First-principles data

Nb2Re2N3 (space group P63/mmc, hexagonal) was studied in PBE, where its magnetic moment per atom equals 0.0 μB/atom. Within r2SCAN, rocksalt strontium telluride is found to have an electronic contribution to the dielectric constant from r2SCAN of 5.37. Mg3IrO6 (space group R3, rhombohedral) was studied in r2SCAN, where its density ρ equals 5.74 g/cm³, its energy above the lowest-energy combination of other phases equals 24 meV/atom and its crystal binding energy relative to isolated atoms equals 5.00 eV/atom. Hf3Ir3PbBi2 (space group Imm2) was studied in r2SCAN, where its magnetic moment per atom equals 0.0 μB/atom.